DFT results

* magnesium boronitride (Mg3BN3) (space group P4/mmm): r2SCAN+rVV10 median energy of the optical transitions 7.746 eV
* Li4SrBi2 (space group C2/m): HSE06 median energy of the optical transitions 3.448 eV